Crystal & Symmetry & Case & Method & Remark & Result \\
\hline
NH$_{3}$ on hydroxylated wz-ZnO(10$\bar{1}$0) (3.0 terminal OH, 3.0 bridging OH, 3.0 H$_{2}$O per nm²) & - & molecular adsorbate, areal density 0.75 nm⁻² & HSE06-D3//r²SCAN+rVV10 & not checked against measurements & E$_{slab}$+ads − E$_{slab}$ − E$_{ads}$,free -0.56 eV \\
amorphous In-Ga-Zn-O (In:Ga:Zn = 2:1:1) & - & In atom (bonded to 5 O; 2.72 Å from the defect) at interstitial H (charge -1; as a hydroxyl; nearest metals Zn at 2.1 Å, Zn at 2.3 Å, Ga at 2.3 Å, In at 2.7 Å and In at 3.0 Å) & r2SCAN & such values missed their lab check, which had only other elements; a learned potential made the glass; it may ionize in a larger cell; metals trap two of the electrons, and in HSE06 such forms are almost never as stable as charge +1; the sign means little, as η is near 1 & quadrupole coupling constant C_Q of ¹¹⁵In 34 MHz; η (EFG) 0.92 \\
the gas-phase dissociative electron attachment e⁻ + Mg(SH)2 → Mg(SH)⁻ + SH & - & - & CCSD(T)//ωB97X-D3(BJ) & not checked against measurements & thermodynamic threshold energy at 0 K 2.11 eV \\
Si DB (back bonds: 2 Ge, 1 Si) near the HfO$_{2}$/SiO$_{2}$/Si$_{0.75}$Ge$_{0.25}$(001) interface (Si$_{0.75}$Ge$_{0.25}$ pseudomorphic to Si) & - & 0.6 Å into the Si0.75Ge0.25 from interface 4, the lower (001) face of Si0.75Ge0.25 against SiO2, total charge 0, reaction: Si• + H2O → Si-OH + H & RPBE + transition-state theory with a kT/h prefactor & one path at one site in one model; the released atom ends up bonded, not free; may include a change elsewhere in the stack; not checked against measurements & log10 of the ZPE-corrected forward rate constant in s⁻¹ at 125 °C 0.9; log10 of the ZPE-corrected forward rate constant in s⁻¹ at 400 °C 6.0; zero-point-corrected log10 of the reverse reaction rate in s⁻¹ at 125 °C 1.2; zero-point-corrected log10 of the reverse reaction rate in s⁻¹ at 400 °C 6.2 \\
sinoite (Si$_{2}$N$_{2}$O) & - & diffusion of interstitial chlorine, path: the lowest for long-range travel along one line, charge -1 & HSE06 & not checked against measurements & migration barrier 0.57 eV; activation volume for migration (positive when the barrier increases with pressure) 1.8 Å3; strain derivative of the migration barrier for biaxial strain in the (001) plane (tensile positive) -106 meV/%; strain derivative of the migration barrier for uniaxial stress along [100] (tensile strain positive) -17 meV/% \\
CF$_{3}$C(O)CC(O)O(ads) on Cu(111) & - & - & optB88-vdW//rev-vdW-DF2 & the same calculation in rev-vdW-DF2 missed its lab check & energy of formation from H$_{2}$O(g), CH$_{4}$(g), HF(g) and H$_{2}$(g) 7.99 eV \\
gas-phase reaction Ta(NtBu)(OEt)3 → Ta(NtBu)(OEt)2 + OEt & - & - & a collision-limit estimate on r²SCAN-D4//PBE0-D3(BJ) & not checked against measurements & upper bound on log10(k∞/s⁻¹) at 200 °C -28.7; upper bound on log10(k∞/s⁻¹) at 300 °C -19.9; upper bound on log10(k∞/s⁻¹) at 400 °C -13.7 \\
one Pd atom on a free-standing trigonal-prismatic (1H) MoTe$_{2}$ monolayer lacking one Te atom in the upper face and the Te atom directly beneath it & - & - & RPBE on r²SCAN+rVV10 geometries & the same calculation in r2SCAN+rVV10 missed its lab check & −ΔE$_{ads}$ at the most stable site, relative to the free atom 3.08 eV; penetration transition-state energy vs. free atom -1.77 eV; most favourable site energy, adatom on the perfect sheet taken as zero -1.32 eV; energy at the through-sheet saddle point with respect to an adatom on the defect-free sheet -0.01 eV \\
SiO$_{2}$ with an amorphous structure & - & reaction Si-O + HBr → Si-Br + H-O of one molecule with one Si-O bond, for one representative 1.6 Å Si–O bond, attacked Si coordinated by 4 O, leaving O by 2 Si, Si–O–Si angle 165° & rev-vdW-DF2 on r²SCAN+rVV10 geometries & barely checked against measurements; a learned potential made the glass; probably about 0.2 eV too low, to judge by coupled cluster on molecules; the attacked bond doesn't fully break & energy of the activated complex relative to the free gas and the bare glass 1.80 eV; E$_{a}$ (from the molecule's lowest state next to the bond) 2.21 eV \\
monoclinic HfO2 & P21/c & interstitial B & r²SCAN with HSE06 band edges & a lower state may be missing & 0–0 transition energy for hole capture starting from charge state -1 4.62 eV; E$_{rel}$ (h⁺ capture at q = -1) 1.38 eV; average vibrational quantum for hole capture by a center of charge -1 46 meV; lower bound on the electron–phonon coupling strength (Huang–Rhys S) for hole capture at defect charge -1 30.0; classical barrier ΔE$_{b}$ for non-radiative hole capture in the -1 charge state 1.91 eV; emission FWHM at 300 K for hole capture in charge state -1 0.70 eV \\
BeSe & F$\bar{4}$3m & 1/6[11$\bar{2}$](111) slip, slip between the closely spaced atomic planes (glide set) & r2SCAN & not checked against measurements & unstable stacking energy, atoms relaxed only perpendicular to the fault plane 983 mJ/m²; fractional slip displacement at the energy maximum, relaxed only along the plane normal 0.5; peak restoring shear stress from the GSFE curve, normal-only relaxation 15.58 GPa; generalised stacking fault energy at complete slip, with relaxation restricted to the normal direction 38.7 mJ/m² \\
gas-phase dissociation Rh(acac)(C2H4) → Rh(C2H4) + acac & - & acac: acetylacetonato & ωB97M-V//ωB97X-D3(BJ) & not checked against measurements & D_0 3.37 eV \\
silicon (100) surface in the 2×1 reconstruction with one fluorine atom at each end of every dimer & - & etch step (*Si)2(*SiF)SiF + HCl(g) → (*Si)2SiClF + *SiHF (HCl breaking the Si-Si dimer bond), 1.18 nm² supercell & transition-state theory on rev-vdW-DF2//r²SCAN+rVV10 & r2SCAN+rVV10 missed its lab check on barriers & log10 of the forward rate per vacant site (s⁻¹) from the gas at a reactant partial pressure of 1 Torr and 25 °C -14.9; log10 of the forward rate per vacant site (s⁻¹) from the gas at a reactant partial pressure of 1 Torr and 250 °C -7.3; log10 of the forward rate per vacant site (s⁻¹) from the gas at a reactant partial pressure of 1 Torr and 600 °C -3.2; base-10 logarithm of the first-order rate constant in s⁻¹ for reaction of the adsorbed reactant at 25 °C -8.4; base-10 logarithm of the first-order rate constant in s⁻¹ for reaction of the adsorbed reactant at 250 °C 0.1 \\
the reaction CF4* → CF3* + F* on Rh(111) & - & - & r²SCAN+rVV10//rev-vdW-DF2 & not checked against measurements; the slab's lower magnetic state isn't used & reaction energy with each species adsorbed separately -0.36 eV \\
gas-phase reaction NbCl5 + H2 → NbHCl4 + HCl & - & - & CCSD(T)//PBE0-D3(BJ) & not checked against measurements & enthalpy change of the reaction at 298 K 88.8 kJ/mol \\
W vacancy in a stack of orthorhombic Hf0.5Zr0.5O2 between W(001) electrodes & - & in the electrode's outer plane at interface 1, at a site bonded to 2 Hf + 8 W, 7.5×10¹³ per cm² & PBEsol & one site in one model; the defect moves or rebonds away from this site; not checked against measurements & formation energy at the electrode's Fermi level (against bcc W) 0.75 eV \\
Mn_2 cluster on the clean GaN(10$\bar{1}$0) surface & - & adsorption only, no surface reaction & HSE06+D3(BJ)//r²SCAN+rVV10 & the same calculation in r2SCAN+rVV10 missed its lab check & energy of the heaped or upright form less the flat-lying form 1.51 eV \\
amorphous phase of InGaZnO$_{4}$ (270 K/ps quench) & - & Ga atom (bonded to 4 O; 3.88 Å from the defect) at interstitial H (charge -1; as a hydroxyl; nearest metals Zn at 2.4 Å, Zn at 2.4 Å, In at 2.5 Å, Ga at 2.6 Å and In at 2.6 Å) & HSE06 on r²SCAN geometries & such values missed their lab check; a learned potential made the glass; metals trap two of the electrons, and in HSE06 such forms are almost never as stable as charge +1 & ⁷¹Ga QCC (C_Q) -23.8 MHz \\
Langmuir–Hinshelwood reaction AlI$_{2}$* + Ti(N(CH$_{3}$)$_{2}$)2Cl$_{2}$* → AlClI$_{2}$* + Ti(N(CH$_{3}$)$_{2}$)2Cl* on the Al-terminated (110) facet of γ-phase TiAl & - & - & harmonic transition-state theory on optB88-vdW//rev-vdW-DF2 & the same calculation in rev-vdW-DF2 missed its lab check on barriers; a lower minimum lies just before the saddle & log10 k$_{fwd}$ (s⁻¹ per site, unit coverages) at 200 °C 9.0; log10 k$_{fwd}$ (s⁻¹ per site, unit coverages) at 300 °C 9.8; log10 k$_{fwd}$ (s⁻¹ per site, unit coverages) at 400 °C 10.3 \\
the gas-phase ion-pair formation e⁻ + SiHFCl → SiHF⁺ + Cl⁻ + e⁻ & - & - & CCSD(T)//ωB97X-D3(BJ) & not checked against measurements & thermodynamic threshold energy at 0 K 9.29 eV \\
interstitial H in the Si$_{3}$N$_{4}$/Si(001) interface region & - & 0.5 Å into the Si from interface 1, bonded to 1 N at charge +1, bonded to 1 Si at charge -1, Fermi level at the VBM of Si, against H2 molecules & HSE06 & one site in one model; the H stays a proton, with its electrons on the stack's own atoms; not checked against measurements & defect formation energy in charge state 0 0.80 eV \\
SiO(a) → O(a) + Si(a) on the Mo$_{3}$Si(110) surface terminated by Si & - & - & harmonic transition-state theory on optB88-vdW//rev-vdW-DF2 & the same calculation in rev-vdW-DF2 missed its lab check on barriers & log10 of the forward rate constant in s⁻¹ at 200 °C 4.9; log10 of the forward rate constant in s⁻¹ at 300 °C 6.3; log10 of the forward rate constant in s⁻¹ at 400 °C 7.2; base-10 logarithm of the per-site reverse rate constant in s⁻¹ at 300 °C and unit coverages 7.6; base-10 logarithm of the reactive sticking coefficient at 300 °C 0.0 \\
gas-phase reaction Zr(NMe2)3(NEtMe) → ZrH(NMe2)3 + MeN=CHMe & - & - & transition-state theory on CCSD(T)//PBE0-D3(BJ) & not checked against measurements; the saddle lies below the separated products & common logarithm of the unimolecular rate coefficient in the high-pressure limit (s⁻¹), 200 °C -4.9; common logarithm of the unimolecular rate coefficient in the high-pressure limit (s⁻¹), 300 °C -1.7; common logarithm of the unimolecular rate coefficient in the high-pressure limit (s⁻¹), 400 °C 0.5 \\
Y$_{2}$Si$_{2}$O$_{7}$ with an amorphous structure & - & reaction Y-O + H2O → Y-OH + H-O of one molecule with one Y-O bond, typical-bond average, N = 3 & r²SCAN on r²SCAN+rVV10 geometries & barely checked against measurements; a learned potential made the glass; probably about 0.2 eV too low, to judge by coupled cluster on molecules; the search is unsure in glasses with a metal; many such bonds gave no path; at some sites the attacked bond doesn't fully break; at some sites the H passes by way of another atom & energy of the activated complex relative to the free gas and the bare glass 0.91 eV \\
clean Co(0001) & - & C atom (in C10H9Ru; bonded to H, 2 C and Ru; one of 9 alike) of reacted RuCp2 (split into C10H9Ru (on Co) and H (on Co)), θ = 1.19 nm⁻² & r²SCAN on r²SCAN+rVV10 geometries & other products may be lower; the hole is probably overscreened in this small cell; a charge-transfer final state, so the main line may lie higher & Bader charge of C with the core hole (hole charge included) -1.24 e; gain in QTAIM electron population of the adsorbate due to the core hole (exaggerates the charge transfer) 0.57 \\
polar orthorhombic (Pca21) Hf0.5Zr0.5O2 with Ge on 6.25% of the cation sites & - & (111) film at -2% biaxial strain, one quasi-random Hf15Zr15Ge2O64 cell, uniform polarization reversal with oxygen crossing the cation planes, through Pbcm & LDA & not checked against measurements & polarization switching barrier 123.7 meV per formula unit; reaction energy of polarization switching, E$_{final}$ − E$_{initial}$, without dopant rearrangement -9.9 meV per formula unit; spontaneous polarization P$_{s}$ (half the switched charge along c) 72.7 μC cm⁻² \\
amorphous In-Ga-Zn-O (In:Ga:Zn = 2:1:2) & - & O atom (bonded to 1 Ga and 3 Zn; 2.88 Å from the defect) at an O vacancy holding one H (charge -1; as H on metal; the missing O was bonded to 1 In, 1 Ga and 2 Zn; nearest metals Ga at 1.5 Å, In at 1.9 Å, Zn at 2.2 Å, In at 3.0 Å and In at 3.6 Å) & LAK on r²SCAN geometries & such values missed their lab check; a learned potential made the glass; metals trap two of the electrons, and in HSE06 such forms are almost never as stable as charge +1 & oxygen-17 quadrupolar coupling C_Q -2.61 MHz \\
Si$_{32}$P$_{4}$O$_{74}$ model of phosphosilicate glass with one phosphorus atom per eight silicon atoms & - & one N2 molecule, closest guest–host pair N···O at 2.56 Å, in one cell's bottleneck, bounded by a ring of 9 Si, 1 P and 10 O and centred 2.15 Å from the nearest atom of the glass without the guest & r²SCAN on r²SCAN+rVV10 geometries & not checked against measurements; the glass is a bond-switching model & permeation barrier (highest point on the lowest-barrier path through the glass, relative to the free gas) 1.07 eV; bottleneck energy of the easiest diffusion path through the glass, relative to the most stable site 1.02 eV \\
BaPt2 & Fd-3m & r2SCAN structure & LAK & - & ballistic-limit conductance per cross-sectional area, current crossing the (001) plane 0.328 ×10¹⁵ S/m²; ballistic-limit conductance per cross-sectional area, current crossing the (110) plane 0.328 ×10¹⁵ S/m²; ballistic-limit conductance per cross-sectional area, current crossing the (111) plane 0.322 ×10¹⁵ S/m² \\
the reaction RhCl3* + H* → RhCl2* + HCl* on Al/Rh-terminated RhAl(110) & - & - & RPBE//rev-vdW-DF2 & only an estimate, as no saddle converged & activation energy relative to the separately adsorbed reactants 0.37 eV \\
4H-SiC(0001) with bilayer steps and an adsorbed H layer & - & reaction SiHCl(g) + H* → SiH2Cl* (insertion in a surface bond) at a surface C atom at a step's edge, surface cell area 2.62 nm² & rev-vdW-DF2//r²SCAN+rVV10 & not checked against measurements & ΔE$_{ads}$ before reaction (negative if bound) -0.63 eV; energy of reaction, from isolated reactants to product -1.70 eV \\
reaction MoO2I2(g) + 2 H2(g) → Mo(s) + I2(g) + 2 H2O(g) & - & - & r²SCAN+rVV10//rev-vdW-DF2 & this method missed its lab check, putting depositions too far uphill & reaction energy from total electronic energies 0.51 eV; Δ$_{r}$G at 200 °C, p$_{i}$ = 1 bar for every gas 0.79 eV; Δ$_{r}$G at 300 °C, p$_{i}$ = 1 bar for every gas 0.77 eV; Δ$_{r}$G at 400 °C, p$_{i}$ = 1 bar for every gas 0.77 eV \\